monoclinic MgAl4O7 (C2/c, no. 15), carriers: electrons | hybrid DFT (HSE06) (remark: or more) | least vertical distance from the electrons' band to the next, near its edge, in HSE06 3 eV